Calculated properties

Compound; Space group; Case; Functional; Remark; Result
B20 MnSi; -; (110) in-plane biaxial strain of -1%; CHGNet 0.3.0 (machine-learned potential); -; "ΔE vs. the undeformed cell 1.066 meV/atom; mean in-plane stress (negative in compression) -1.314 GPa"
MgTaAu6; P4/mmm; -; DFT-r2SCAN; -; volume 17.6 Å^3/atom
Ag1 Co2 S4; Fd-3m; -; DFT (LDA); doubtful: it includes the strain energy of another functional's geometry; ΔEf -0.54 eV/atom
Co1 Ir7 Ru4; C2; -; DFT-PBEsol; -; volume 13.5 Å^3/atom
Co1 Fe1 Pd4 Si10; C2/m; -; DFT-HSE06; -; total magnetic moment per atom 0.20 μ_B/atom
ordered In0.125Ga0.625Al0.25As; C2; under 1.5 GPa; DFT-r2SCAN; -; calculated band gap 1.22 eV
Mg2ZnHgSe4; Cm; +2% uniaxial strain along [100], other dimensions held; BEEF-vdW; -; "ΔE vs. the undeformed cell 2.495 meV/atom; axial stress under uniaxial loading (tensile positive) 1.488 GPa"
Ba1 Bi1 K1 Te3; P21/m; with the lattice vectors of BaAgBiTe3; DFT-HSE06; -; calculated band gap 0.94 eV
As2 Cu3 K2 Rb1; R-3m; -; DFT-HSE06; -; ΔEf -0.41 eV/atom
Si3 Sn4; R3m; (0001) in-plane biaxial strain of +1%; DFT-r2SCAN; -; lattice strain Δd/d0 of the (0001) planes -0.464 %
Ge2SeTe; -; sheet, +1.5% biaxial strain in its plane; evGW0@PBEsol; -; calculated lowest direct bandgap 1.275 eV
Al1 As1 S1 Si1; P3m1; -; r²SCAN+D3(BJ); -; "mh* (harmonic average over directions) 0.497 m_e; median ħω of optical transitions 5.173 eV"